Computed values

a single Sn dopant in HfO₂ at a relative chemical potential Δμ(O) of −4 eV was studied in VASP (PBEsol, Makov-Payne) (remark: Fermi level 2 eV below the conduction edge), where its formation energy equals 2.47 eV.